First-principles data

[r2SCAN+rVV10] S6 Sn1 Ti2 (space group No. 164): calculated band gap = 0.5 eV